- Ga2Al4P3Sb3 (P-4m2): LDA computed Eg 0.43 eV
- Th4N4ClF3 (Cm, No. 8): GGA-PBEsol direction-averaged hole mass mh (harmonic mean) 1.108 m_e, Hill shear modulus 33.31 GPa, VRH-averaged elastic modulus E 82.70 GPa, maximum phonon frequency at Γ (simulation cell) 628.7 cm⁻¹, ν_VRH 0.241, longitudinal sound velocity vl (polycrystalline) 3.433 km/s
- LuNiF6 (R-3, No. 148): r²SCAN (remark: doubtful: the cell isn't fully relaxed) ΔHf -3.09 eV/atom
- rubidium hexafluorobromate(V) (R-3m, No. 166), +1.5% biaxial strain in the (10-10) plane: TPSSh computed lowest direct bandgap 5.030 eV